Computed values

Compound	System	Theory	Remark	Result
pristine TiN(100)	reaction SiMe3(NHSiMe3) → hmds* + H* (by N-H scission, with the H going to the surface's N; SiMe3(NHSiMe3) = hexamethyldisilazane), 1.16 nm² cell	optB88-vdW//r2SCAN+rVV10	not checked against measurements	ΔE_rxn (separated reactants → adsorbed products) -0.30 eV
initially clean monoclinic HfO₂(-111) with 1.5 O per nm² each replaced by 2 Br	removal of one surface atom as HfBr4(g), 1.31 nm² cell	HSE06//r2SCAN+rVV10	not checked against measurements; an upper bound	ΔE_removal at the most favorable site found, with any ligands drawn from the surface 7.45 eV
Rh_W in free-standing monolayer 2H-WSe₂	-	r2SCAN+rVV10 + spin-orbit coupling	such values missed their lab check	trap level E_t − E_v (+/2+) -0.67 eV; trap depth E_c − E_t (+/2+) 2.09 eV; absolute (+2/+1) transition level (vacuum level = 0) -5.76 eV; trap level E_t − E_v (0/+) 0.17 eV; donor ionization energy (0/+) 1.24 eV; absolute (+1/0) transition level (vacuum level = 0) -4.92 eV
Si₀.₅Ge₀.₅(100) with 3.3 O atoms per nm² adsorbed onto its 2×1 phase of doubly Cl-occupied dimers (one Cl on each atom)	removal of one surface atom as GeO(g), 1.23 nm² cell	r2SCAN+rVV10	not checked against measurements; a rebuilt layer, which a real surface needn't reach; an upper bound; one random arrangement of the alloy	ΔE_removal at the most favorable site found, with any ligands drawn from the surface 4.86 eV